Simulation summary

Crystal	Symmetry	Theory	States at the Fermi level [per eV per atom]
monoclinic Au6Mg5Y	P2/m	r2SCAN meta-GGA	0.32
orthorhombic RhNi14Mo	Amm2	r2SCAN meta-GGA	1.15